DFT results

compound, symmetry, case, theory, WF [eV], experimental value
NiSi, -, "(001)-oriented slab, about 8 Å thick, with Ti for the outermost Ni", PW91, 3.8, -
CoNiB2, Pmc2_1, "(010) face, 7.8 Å film", GGA-PBE, 5.0, -
MoReS4, Cm, "sheet, 1 layer", DFT-LDA, 4.7, -
TaSn3Se8, -, "Sb-on-Sn substitution (site 1 of 2) in a sheet, 1 in 6", r2SCAN+rVV10, 5.6, -
PtAu, -, "(110) film, about 12 Å thick ({100} on the underlying cubic axes)", PW91, 5.6, -
L10 FePd, P4/mmm, "(110) surface, 9.4 Å film", GGA-PBEsol, 4.7, -
trigonal Te, -, "(0001) face, 10.0 Å film", RPBE+D3, 4.5, "Te (hexagonal, P3121): work function 4.95 eV"
MnTe2, Fd-3m, "(001) face, 8.2 Å film", GGA-PBE, 4.9, -
LaPt2GeSi, Pmm2, "(010) surface, 10.8 Å film", GGA-PBE, 3.8, -
HfZrCN, R3m, "(11-20) face, 6.5 Å film", GGA-PBE, 3.3, -
TaNbC2, C2/m, "(100) face, 11.1 Å film", GGA-PBEsol, 3.7, -
Pt2Si3, P6_3/mmc, "(0001) face, 6.1 Å film", GGA-PBE, 4.2, -
orthorhombic Cu2GeSe3, -, "(010) face, 17.8 Å film", DFT-LDA, 5.1, -
WMoN2, P3m1, "(11-20) surface, 5.8 Å film", DFT-LDA, 4.4, -
CdI2-type FeBr2, P-3m1, "two-dimensional crystal, 3 layers", r2SCAN+rVV10, 5.2, -
GaAl2, C2/m, "(100) face, 14.1 Å film", GGA-PBE, 3.9, -